Computed values

We ran DFT-PBEsol on PuIn [P4/mmm] and found that its magnetic moment per atom is 2.84 μB/atom.

When the BaPt2InSn(010) surface [P21/m] (film thickness 9.3 Å) is calculated with SCAN+rVV10 (remark: doubtful: it includes the strain energy of another functional's geometry), the surface energy per unit area is 0.97 J/m2.

When the Sc3Ir2Sn(101) surface [P4/mmm] (film thickness 9.0 Å) is calculated with r2SCAN+D3(BJ)-ATM, the surface energy per unit area is 1.89 J/m2.

We ran DFT-r2SCAN on the (110) surface of Sc4NiCu3 [P4/mmm] (11.2 Å film) and found that its surface energy per unit area is 1.41 J/m2.

We ran mBEEF on a P(As) center in β-As2Te3 (1 out of 14) (remark: doubtful: it includes the strain energy of another functional's geometry) and found that its ΔE_sub is 0.60 eV.

When a neutral Ca(i) center in Ca4Mg3 [R-3] (28-atom supercell) is calculated with MS2, the N(E) within ~0.4 eV of EF is 0.813 states/eV per atom.

We ran DFT-HSE06 on Ga8As5N3 [I4/mmm] and found that its calculated energy band gap is 0.00 eV.

When Cr5MnSi2 [P-4m2] is calculated with WC, the N(E) within ~0.4 eV of EF is 0.767 states/eV per atom.

When the Rh2Pt(100) surface [I4/mmm] (film thickness 9.5 Å) is calculated with rev-vdW-DF2, the work function Φ is 5.11 eV.

We ran r2SCAN+SOC on weberite-type Ag2Te2O7 and found that its N(E) within ~0.4 eV of EF is 0.309 states/eV per atom.

When the (110) surface of HfIrSn [F-43m] (11.1 Å film) is calculated with vdW-DF-cx, the work function Φ is 4.27 eV.

When ordered Mg0.5Hg0.25Zn0.25S [P3m1] is calculated with PET-MAD-S 1.6+D3(BJ) (machine-learned potential), the lowest ω_opt(Γ) (< 0 if imaginary) is 26.34 cm-1.